Simulation summary

PBEsol ΔSCF on r2SCAN+rVV10 geometries gives a Zn atom (bonded to 4 O of the surface) of the adsorbed product of the step O-H* + O-ZnEt* → (O)2Zn* + C2H6 (earlier: ZnEt2 binds at O-H and loses Et as C2H6) on hydroxylated β-Ga2O3(010), with 5.8 terminal OH and 5.8 bridging OH per nm² (coverage 0.73 per nm²) (remark: its lab check passed, but had no case like this; its calibration, in a metal, may not carry over; the product may have lower forms) a Zn 2p3/2 binding energy (referenced to the vacuum level of the adsorbate-free surface, calibrated to one measured line) of 1026.90 eV.

harmonic transition-state theory on optB88-vdW//rev-vdW-DF2 predicts that the formation of 2 SiH3* from Si2H6* on Mo(321) at a precoverage of 3.6 N(CH3)2 nm⁻² (supercell area of 1.11 nm²) (remark: the same calculation in rev-vdW-DF2 missed its lab check on clean surfaces' barriers; an adsorbed state may be short-lived; the layer rearranges into a higher form than its reference, and a lower one may exist; getting through the layer probably has a higher barrier; only an estimate, as no saddle converged) has a log10 of the reverse rate constant in s⁻¹ at 300 °C, per site at unit coverages of -12.5.

ωB97M-V//ωB97X-D3(BJ) gives the gas-phase dissociative ionization e⁻ + CoCp(NCMe) → CoCp⁺ + MeCN + 2 e⁻ (NCMe: acetonitrile) (remark: not checked against measurements; a ground state's spin is unsure) a thermochemical onset at 0 K of 8.10 eV.

rev-vdW-DF2 + harmonic transition-state theory gives C out-diffusion at the Al/Ru-terminated RuAl(110) surface (1.3 C atoms/nm², from the lowest-energy site at a depth of 2.15–4.3 Å to the lowest-energy site within 2.15 Å below the surface) (remark: not checked against measurements) a log10 k (k in s⁻¹) at 200 °C of -1.0, a log10 k (k in s⁻¹) at 300 °C of 1.5 and a log10 k (k in s⁻¹) at 400 °C of 3.2.